Calculated properties

1. gaseous AsMe2(NHtBu), name: (tert-butylamino)dimethylarsine: binary-encounter-Bethe (BEB) theory on G0W0 levels//ωB97X-D3(BJ) (remark: not checked against measurements) Maxwellian electron-impact ionization rate coefficient at Te = 2 eV 7.8e-16 m³/s, Maxwellian electron-impact ionization rate coefficient at Te = 3 eV 5.7e-15 m³/s, Maxwellian electron-impact ionization rate coefficient at Te = 5 eV 3.6e-14 m³/s, Maxwellian electron-impact ionization rate coefficient at Te = 10 eV 1.8e-13 m³/s
2. gaseous Hdmap, name: 1-dimethylamino-2-propanol: binary-encounter-Bethe (BEB) theory on G0W0 levels//ωB97X-D3(BJ) (remark: not checked against measurements) Maxwellian electron-impact ionization rate coefficient at Te = 2 eV 3.6e-16 m³/s, Maxwellian electron-impact ionization rate coefficient at Te = 3 eV 3.1e-15 m³/s, Maxwellian electron-impact ionization rate coefficient at Te = 5 eV 2.1e-14 m³/s, Maxwellian electron-impact ionization rate coefficient at Te = 10 eV 1.2e-13 m³/s
3. gaseous SiH3(StBu), name: (tert-butanethiolato)silane: binary-encounter-Bethe (BEB) theory on G0W0 levels//ωB97X-D3(BJ) (remark: not checked against measurements) Maxwellian electron-impact ionization rate coefficient at Te = 2 eV 5.3e-16 m³/s, Maxwellian electron-impact ionization rate coefficient at Te = 3 eV 4.3e-15 m³/s, Maxwellian electron-impact ionization rate coefficient at Te = 5 eV 2.8e-14 m³/s, Maxwellian electron-impact ionization rate coefficient at Te = 10 eV 1.5e-13 m³/s
4. gaseous Zn(SiMe3)2, name: bis(trimethylsilyl)zinc: binary-encounter-Bethe (BEB) theory on G0W0 levels//ωB97X-D3(BJ) (remark: not checked against measurements) Maxwellian electron-impact ionization rate coefficient at Te = 2 eV 1.3e-15 m³/s, Maxwellian electron-impact ionization rate coefficient at Te = 3 eV 8.6e-15 m³/s, Maxwellian electron-impact ionization rate coefficient at Te = 5 eV 4.9e-14 m³/s, Maxwellian electron-impact ionization rate coefficient at Te = 10 eV 2.3e-13 m³/s